1. bare VN(100) surface, recoil ejection of V from the surface, single trajectory, V bonded to 5 N atoms of the slab and 0.33 Å lower than the highest atom, given 8.125 eV of kinetic energy along the outward normal, 0.67 nm² supercell, T = 0 K: r²SCAN molecular dynamics rise of the V (at 9.58 fs) 0.52 Å, rise of the V (at 20.09 fs) 1.06 Å, rise of the V (at 29.65 fs) 1.50 Å, rise of the V (at 43.39 fs) 2.03 Å, rise of the V (at 60.09 fs) 2.52 Å, rise of the V (at 82.55 fs) 3.03 Å